formula	system	method	remark	result
amorphous Si3N4 with 4.3 NH2 and 4.3 NH per 100 Å² of surface	reaction N-H* + MoCp2H2 → N-MoH(C5H5)2* + H2 (MoCp2H2 = bis(cyclopentadienyl)dihydridomolybdenum), 1.16 nm² cell	r2SCAN+rVV10	this method missed its lab check on barriers; its edge-sharing tetrahedra may be unusually reactive; one patch of a glass that a learned potential made; the slab has a lower form	activation barrier (from the adsorbed state) 2.69 eV; transition-state energy (relative to the separated reactants) 1.82 eV
Si0.5Ge0.5(100)-2×1 surface with one hydrogen atom bonded to each end of every dimer	reaction Ge-H* + Si2H6 → Ge-SiH3* + SiH4, 1.22 nm² cell	ωB97M-V//r2SCAN+rVV10	r2SCAN+rVV10 missed its lab check on barriers; one random arrangement of the alloy	activation barrier (from the adsorbed state) 2.56 eV; transition-state energy (relative to the separated reactants) 2.06 eV
W(110) surface, no adsorbates or surface termination groups	reaction SiH2Cl2 → SiH2Cl* + Cl* (dissociative adsorption), 1.13 nm² cell	r2SCAN+rVV10	this method missed its lab check on barriers; a barrierless path may exist; a lower path may exist	activation barrier (from the adsorbed state) 0.05 eV; transition-state energy (relative to the separated reactants) -3.09 eV; reverse barrier 0.88 eV
methylated amorphous SiO2 (a model of SiOCH), with 2.8 Si-CH3 and 1.4 OH per nm², carrying the product of O-H* + Ru(EtCp)(dmpd) → O-Ru(EtCp)* + Hdmpd	reaction Ru(EtCp)* + H2 → RuH(EtCp)* + H* (with that H on an atom that held the fragment), 1.45 nm² cell	rev-vdW-DF2//r2SCAN+rVV10	not checked against measurements; one patch of a glass that a learned potential made; the precursor's own reaction is doubtful; the slab may have a lower form	activation barrier (from the adsorbed state) 0.97 eV; transition-state energy (relative to the separated reactants) 0.55 eV; reaction energy (from the separated reactants to the adsorbed products) 0.50 eV
Si(100)-2×1 with the dangling bond of every dimer atom saturated by one F	etch step (*Si)2(*SiF)Si• + HCl(g) → (*Si)2(*SiF)SiCl + H(g) (the dangling bond taking Cl from HCl), 1.18 nm² cell	HSE06-D3(BJ)//r2SCAN+rVV10 with a CCSD(T) cluster correction	this method missed its lab check on barriers; semilocal DFT tends to lower or remove radicals' barriers	activation barrier (from the adsorbed state) 1.19 eV; transition-state energy (relative to the separated reactants) 0.92 eV; reverse barrier (from the adsorbed products) 0.49 eV; overall barrier (largest rise from any state to a later one, desorption included) 1.19 eV
(110)-oriented germanium in which every top surface atom carries one H atom	etch step (*Ge)(*GeH)2GeH + HF(g) → (*Ge)(*GeH)GeHF + *GeH2 (HF breaking the Ge-Ge chain bond), 1.36 nm² cell	HSE06-D3(BJ)//r2SCAN+rVV10 with a ωB97M-V cluster correction	r2SCAN+rVV10 missed its lab check on barriers	activation barrier (from the adsorbed state) 2.12 eV; transition-state energy (relative to the separated reactants) 1.99 eV; reverse barrier 1.46 eV
H-covered AlN(0001)-2×2 with N adatoms	reaction H* + H* → H2(g) (recombinative desorption) at an adatom and the nearest rest atom (N-H and Al-H), 1.00 nm² cell	rev-vdW-DF2//r2SCAN+rVV10	r2SCAN+rVV10 missed its lab check on barriers	activation barrier 2.80 eV; reverse barrier (from the adsorbed products) 0.17 eV
bare (110) face of molybdenum	reaction AlMe3 → C3H8Al* + H* (by C-H scission; AlMe3 = trimethylaluminium), 1.12 nm² cell	optB88-vdW//r2SCAN+rVV10	r2SCAN+rVV10 missed its lab check on barriers; a lower path may exist; a lower, reacted state exists	activation barrier (from the adsorbed state) 0.54 eV